At the HSE06 level, the (100) surface of TaNbWMo3 (P21/m) (13.5 Å film) (remark: doubtful: it includes the strain energy of another functional's geometry) shows a surface energy of 3.18 J/m2. According to r²SCAN, a neutral Au-on-Mg antisite (Au_{Mg}) in MgAuIn (No. 189) (27 atoms/cell) has a density of states within about 0.4 eV of the Fermi level of 0.295 states/eV per atom. At the HSE06 level, the (100) surface of SrCa4S5 (C2/m) (17.5 Å film) shows an electron affinity of 2.77 eV. At the PBEsol level, a neutral Mg-on-Mn antisite (Mg_{Mn}) (site 1 of 2) in MgMn₂P₂O₈F₂ (No. 1) (30-atom supercell, referenced to the pure elements) shows a formation energy of -2.90 eV. According to PBEsol, the (101̄1) facet of CaMg₆Zn₆ (No. 191) (8.4-Å-thick slab) (remark: doubtful) has a density of states within about 0.2 eV of the Fermi level of 0.417 states/eV per atom. At the PBEsol level, the (112̄0) facet of InGa₂B₂Sb₅ (No. 160) (8.2-Å-thick slab) shows an ionization potential of 4.57 eV. At the r²SCAN level, TlAgSnFCl₅ (No. 44) (remark: doubtful) shows a hole mass (harmonic mean over directions) of 1.580 m_e. According to HSE06, a neutral Pt vacancy (site 3 of 3) in La2ScPt4Al3 (P-4m2) (30-atom cell) has a density of states within about 0.4 eV of the Fermi level of 0.564 states/eV per atom. According to PBEsol, Ni substituting for Pt (site 2 of 4) in Sc2NbPt9 (P4/mmm) (1 in 18) has a density of states within about 0.4 eV of the Fermi level of 0.427 states/eV per atom. At the r²SCAN+rVV10 level, an O-for-N substitution (O_{N}) (site 1 of 7) in Zr₃Ti₃NbN₇ (No. 8) (1 in every 21 substituted) shows a density of states within about 0.4 eV of the Fermi level of 0.379 states/eV per atom. According to HSE06+D3, a 2D sheet of ZrSnS₃Se (No. 8) (1-layer) has a calculated smallest direct gap of 1.661 eV. At the HSE06 level, the (010) facet of Be₂CdSe₃ (No. 43) (5.8-Å-thick slab) shows an ionization potential of 6.19 eV.